Computed values

According to r²SCAN+SOC, Pt replacing Cu (Pt_Cu) in AgCu₂O₄ (C2/c) (sublattice concentration 1/8) (remark: doubtful: it includes the strain energy of another functional's geometry) has an energy of substitution of -0.06 eV.

At the r2SCAN meta-GGA level, Zn replacing In (Zn_In) (next to 4 Sb) in In₅P₂AsSb₂ (F222) (sublattice concentration 1/15) shows a theoretical ε(lowest unoccupied) − ε(highest occupied) of 0.000 eV.